DFT results

| formula | symmetry | case | method | remark | result |
|---|---|---|---|---|---|
| Ta2IrRu5Si4 | I4/mmm, No. 139 | - | DFT-PBEsol | - | isotropic aggregate V_S 3.050 km/s; Θ_D (elastic) 428.0 K |
| Au3Ag5 | I-4m2, No. 119 | - | SevenNet-0 (machine-learned potential) | - | mean atomic volume 18.1 A^3/atom |
| PtCu2Al2 | P3m1, No. 156 | (11-20) face, film thickness 6.1 Å | MACE-MPA-0 (machine-learned potential) | - | E_surf 1.16 J m-2 |
| HfPtAl | P-62c | - | hybrid DFT (HSE06) | - | DOS near E_F (about ±0.4 eV) 0.282 states/eV per atom |
| Hf2PdP2 | P63/mmc, No. 194 | - | hybrid DFT (HSE06) | - | computed E_gap 0.00 eV |
| HfVW2O10 | Cm | - | SCAN+rVV10 | doubtful: it includes the strain energy of another functional's geometry | E_f -2.64 eV per atom |
| ZrGa2Al3 | - | slab cut parallel to the (001) plane, ~12 Å thick, indexed on the ordered crystal's axes | DFT-PBEsol | - | lattice constant a 5.569 Å; b-axis lattice constant 9.291 Å; mean nearest-neighbour distance 2.642 Å; thickness excluding van der Waals radii 10.20 Å |
| Pb2CdSe2Te | P-3m1 | (10-10) surface, 11.1 Å film | DFT (r2SCAN) | - | ionization potential 5.11 eV |
| LaNi2O4 | C2/c, No. 15 | La-site Sr (Sr(La)), substituted fraction x = 1/4 | hybrid DFT (HSE06) | - | computed largest spacing between adjacent energy levels near the Fermi level 0.548 eV; computed electronic gap between occupied and empty levels 0.548 eV; net spin magnetisation per cell 5 μB; maximum local spin moment 0.872 μB |
| LiAuC2 | P-6m2 | Cd substituting for Au, 1 in 12 | hybrid DFT (HSE06) | - | computed largest spacing between adjacent energy levels near the Fermi level 1.937 eV; computed electronic gap between occupied and empty levels 0.000 eV |
| Ti3Rh2NiGaAl2 | Amm2, No. 38 | - | SG4 | - | DOS near E_F (about ±0.4 eV) 0.582 states/eV per atom |
| AuCu5Sn6 | R-3, No. 148 | (11-20) face, film thickness 7.2 Å | DFT (r2SCAN) | doubtful | DOS near E_F (about ±0.2 eV) 0.603 states/eV per atom |
| Ag2PbMnCl6 | R-3, No. 148 | (10-10) face, film thickness 7.7 Å | hybrid DFT (HSE06) | - | mean nearest-neighbour distance 2.504 Å; z_max − z_min of the slab's atomic positions 6.884 Å; shortest nearest-neighbor distance 2.332 Å |
| Ga8TeSe5S2 | P1 | P substituting for S (site 1 of 2), 1 in 4 | mBEEF | doubtful: the moment doesn't fit the electron count, so bands are partly filled on this k-mesh | computed largest spacing between adjacent energy levels near the Fermi level 1.014 eV; computed electronic gap between occupied and empty levels 0.000 eV |
| Mn2SnF6 | P-31m, No. 162 | neutral missing F atom (V(F)), 27-atom supercell, elemental reference states | r2SCAN+rVV10 | - | E_form 5.24 eV |
| CaPbHf2O6 | Imm2, No. 44 | - | DFT (r2SCAN) | - | lattice constant a 5.783 Å; b-axis lattice constant 8.055 Å; c-axis lattice parameter 5.749 Å |
| Ba2SnTe3 | C2/c, No. 15 | - | HISS | - | average electron effective mass 0.28 m0 |
| hexagonal BaTiO3 | P63/mmc | Cu substituting for Ti (site 1 of 2), 1 in 6 | DFT (r2SCAN) | - | lattice constant a 5.726 Å; c-axis lattice parameter 13.98 Å; average nearest-neighbor distance at the 6-coordinate dopant site 2.018 Å; lattice volume change on a per-atom basis -0.125 % |
| ZrTa5C6 | Cmmm | (010) surface, 6.7 Å film | mTASK | - | DOS near E_F (about ±0.2 eV) 0.286 states/eV per atom |
| MgAgO2 | Cmmm, No. 65 | - | DFT (r2SCAN) | - | DOS near E_F (about ±0.4 eV) 0.264 states/eV per atom; Hill-averaged shear modulus G_H 51.99 GPa; Hill Young's modulus E_H 138.7 GPa; Poisson's ratio (Hill) 0.334; isotropic aggregate V_P 5.999 km/s; isotropic aggregate V_S 2.996 km/s |
| ZrTeSe4 | C2/m, No. 12 | - | rVV10 | - | E_f -0.63 eV per atom |
| YIrO5 | C2/c, No. 15 | O-site F (F(O)) (site 1 of 3), substituted fraction x = 1/20 | DFT (LDA) | doubtful: it includes the strain energy of another functional's geometry | energy of substitution -1.29 eV |
| CrRh3 | Pm-3m | Mo substituting for Cr, 1 in 8 | DFT-PBEsol | - | DOS near E_F (about ±0.4 eV) 0.981 states/eV per atom; electron spin polarization in an energy window around E_F 33.03 %; net spin magnetisation per cell 8.98 μB; maximum local spin moment 1.858 μB |
| MoIn2SbO8 | Cmmm, No. 65 | neutral missing O atom (V(O)) (next to 1 Mo), 24-atom host supercell | DFT (LDA) | not the ground state | net spin magnetisation per cell 0.000 μB; maximum local spin moment 0.000 μB |
| Hf2Ti3Rh | R-3m, No. 166 | - | DFT (r2SCAN) | - | DOS near E_F (about ±0.4 eV) 1.205 states/eV per atom |
| Li2TlAlSe4 | I-4, No. 82 | neutral missing Li atom (V(Li)) (site 1 of 2), 32-atom host supercell | SOGGA | - | net spin magnetisation per cell 0.993 μB; maximum local spin moment 0.112 μB |
| WPt8 | I4/mmm, No. 139 | (001) face, film thickness 3.9 Å | r2SCAN+SOC | - | DOS near E_F (about ±0.2 eV) 0.850 states/eV per atom |
| Ni3AgSn2Bi | Cm, No. 8 | (010) face, film thickness 10.4 Å | HISS | - | DOS near E_F (about ±0.2 eV) 0.400 states/eV per atom |
| NbNi3 | - | slab cut parallel to the (001) plane, ≈14 Å thick, Nb → Sn substitution at the outermost Nb sites | hybrid DFT (HSE06) | - | DOS near E_F (about ±0.2 eV) 0.428 states/eV per atom |
| Zr3SSe5 | P31m, No. 157 | isolated sheet, 2-layer slab | r2SCAN+D3(BJ) | - | electron affinity (EA) 5.22 eV |
| strontium aluminum niobate | Fm-3m, No. 225 | Al-site P (P(Al)), substituted fraction x = 1/4 | DFT (r2SCAN) | - | lattice constant a 7.760 Å; average nearest-neighbor distance at the 6-coordinate dopant site 1.741 Å; lattice volume change on a per-atom basis -1.046 % |
| NaRhF6 | Fm-3m, No. 225 | - | DFT-PBEsol | - | frequency of the lowest Γ-point optical mode (negative values denote imaginary frequencies) -27.49 cm-1 |